[LDA] ordered SrMg0.5Zn0.5Bi2 in #119, (1 0 0) facet, 11.4 Å thick layer: work function Φ = 3.77 eV